With PBEsol ΔSCF on r2SCAN+rVV10 geometries, we obtain for a surface In atom (bonded to 2 As, and to F and Cl of the adsorbate; 0.7 Å below the adsorbate-free surface's top heavy atom) beside reacted ClF3 (split into Cl (on As and In), F (on Ga), F (on In) and F (on Ga and In)) on clean (110)-oriented In0.5Ga0.5As surface (coverage 0.69 per nm²) (remark: its lab check passed, but had no case like this; the alloy is an ordered stand-in; other products may be lower) a ΔEB(In 3d5/2) relative to the substrate line of 0.51 eV.
Calculations on a surface In atom (bonded to 5 O, and to Cl of the adsorbate; 1.1 Å below the adsorbate-free surface's top heavy atom; one of 3 alike) beside reacted HfCl4 (split into Cl3Hf (on In and O) and Cl (on In)) on In2O3(111) (bixbyite, clean surface) (coverage 0.56 per nm²) with HSE06 ΔSCF on r2SCAN+rVV10 geometries (remark: its lab check passed, but had no case like this; other products may be lower) yield a ΔEB(In 3d5/2) relative to the substrate line of 0.47 eV.
Calculations on an In atom (in C2H6In; bonded to 2 C, and to 2 O of the surface) of the adsorbed product of the step O-H* + InMe3 → O-InMe2* + CH4 on hydroxylated monoclinic ZrO2(-111) slab carrying 2.3 terminal OH groups, 2.3 bridging OH groups and 2.3 H2O molecules per square nanometer of surface (coverage 0.75 per nm²) with PBEsol ΔSCF on r2SCAN+rVV10 geometries (remark: not checked against measurements; the product may have lower forms) yield an In 3d5/2 BE shift (ref. In with 3 C neighbors in InMe3 gas) of -1.14 eV.
With HSE06 ΔSCF on r2SCAN+rVV10 geometries, we obtain for a surface In atom (bonded to 3 P, and to N of the adsorbate; 0.3 Å below the adsorbate-free surface's top heavy atom) beside intact adsorbed HfCp(NMe2)3 on clean (110)-oriented InP surface (coverage 0.68 per nm²) (remark: its lab check passed, but had no case like this) a ΔEB(In 3d5/2) relative to the substrate line of -0.08 eV.